Calculated properties

At the ωB97M-V/SMD//B3LYP-D4 level, the second intermediate in In–Sb bond cleavage of InCl2(H2O)-SbH2 (InSb cluster model) by HF in water (3 further explicit waters, etchant at 1 mol/L, a path on which the metal first binds the new group; at this point: with the bond whole and a new group other than water on the metal) shows a Wiberg index of the scissile In–Sb bond to the leaving group of 0.53, an IAO charge on the central In atom of 1.20 e, an IAO atomic charge on the departing Sb atom of 0.55 e and an In–F Wiberg index for the newly created bond of 0.37. At the rev-vdW-DF2//r2SCAN+rVV10 level, the reaction CH3* + H* → CH4(g) (recombinative desorption) at the two atoms of the upper terrace's last dimer (Ge-CH3 and Ge-H) on otherwise clean silicon (001) surface with (2×1) terraces separated by rebonded SB steps (4.73 nm² slab cell) (remark: not checked against measurements; a structure isn't fully relaxed; other bonds change too; the steps were kept buckled, though a level form with spins is lower in some methods; the surface rearranged as it relaxed) shows a reaction energy with products at infinite separation of 0.60 eV, a surface reaction energy excluding product desorption of 0.45 eV and an energy required to desorb the gaseous product of 0.15 eV. At the LDA on r2SCAN+rVV10 geometries level, a free-standing (110) film of 8 cation layers cut from zinc blende (F-43m) ZnO (indices based on a 4.5 × 4.5 × 4.5 Å unit cell, bare surfaces) (remark: not checked against measurements) shows an E_surf (mean of both faces) of 1.20 J m⁻², an energy referenced to the bulk hexagonal wurtzite (P63mc) crystal of 286.7 meV per cation, an energy of the crystal that it was cut from relative to the bulk wurtzite (P63mc) phase of 13.2 meV per cation and a vacuum-level difference ΔE_vac between the two sides (absolute value) of 0.00 eV. At the HSE06 on r2SCAN geometries level, a Zn atom (neighbours O at 1.94, 1.95, 1.98 and 2.01 Å; nearest metal Ga at 3.15 Å; 2.33 Å from the defect) at interstitial H (charge 0; as H on metal; nearest metals Zn at 1.8 Å, Zn at 2.3 Å, Ga at 2.5 Å, Ga at 2.9 Å and Ga at 3.1 Å) in gallium zinc oxide (amorphous, 5 Ga per 1 Zn) (remark: a learned potential made the glass; the isotropic part lacks core polarization; this form is never the stable one in HSE06) shows an isotropic part of the ⁶⁷Zn hyperfine interaction of -10.0 MHz, a smallest-magnitude principal component of the zinc-67 hyperfine interaction of -8.0 MHz, a ⁶⁷Zn HFC tensor principal value of intermediate magnitude of -10.7 MHz and a largest-magnitude principal value of the ⁶⁷Zn hyperfine tensor of -11.4 MHz. At the r2SCAN+rVV10 level, the polar o-phase of Hf0.5Zr0.5O2 (Pca2_1) with Ge substituting 6.25% of the cations and 3.12% of the O sites left vacant without charge compensation (unstressed, disorder represented by a single Hf15Zr15Ge2O62 quasirandom cell) shows a volume per cation site of 33.66 Å3 and an average anion off-centring along the polar direction, relative to the fluorite sites of 0.239 angstrom. At the scalar-relativistic MP2 level, a two-atom system of uncharged P and Ru in free space (lowest-energy electronic solution found, classical scattering integral over the repulsive part of the pair potential, energy as ECM) (remark: not checked against measurements) shows a cross section for momentum transfer at an energy of 100 eV of 3.62 Å², a cross section for momentum transfer at an energy of 300 eV of 2.29 Å², a cross section for momentum transfer at an energy of 1000 eV of 1.16 Å² and a cross section for momentum transfer at an energy of 3000 eV of 0.561 Å². According to r2SCAN, O at an interstitial site in amorphous In-Ga oxide (In:Ga = 1:2 at. ratio) (at a site where it rests at charge 0 as a peroxide ion, with O bonded to Ga at 1.90 Å, Ga at 1.97 Å, and O bonded to In at 2.15 Å, In at 2.26 Å, Fermi level at the conduction band minimum, against ½O2) (remark: a learned potential made the glass; not checked against measurements, and a related check on crystals missed; one site in one model) has a ΔEf (charge 0) of 1.00 eV and a ΔEf (charge -2) of -1.27 eV. According to PBE0-D3(BJ)/SMD//B3LYP-D4 with no outer waters, the aqueous conversion of [Ga(C2H3N3)(OH)(H2O)4]²⁺ (octahedral, singlet, ligand bound by 1 ring N, protonated at ring N) to [Ga(C2H3N3)(OH)(H2O)3]²⁺ (trigonal bipyramidal, singlet, ligand bound by 1 ring N, protonated at ring N) (balanced by liquid water; ligand, in any protonation state: 1,2,4-triazole) (remark: not checked against measurements) has a ΔG°(25 °C) of 13.9 kJ/mol.